Computed values

CoSi2 in Fm-3m, dissolved Ag, rich limits set by the pure elements or spontaneous vacancies, ignoring other compounds
functional: r2SCAN meta-GGA
remark: this method missed its lab check; this route is in doubt
equilibrium activation energy of diffusion by Co vacancies, from its most stable site (Co-rich): 5.03 eV
equilibrium activation energy of diffusion by Si vacancies, from its most stable site (Co-rich): 2.55 eV
equilibrium activation energy of diffusion by Co vacancies, from its most stable site (Si-rich): 3.13 eV
equilibrium activation energy of diffusion by Si vacancies, from its most stable site (Si-rich): 4.33 eV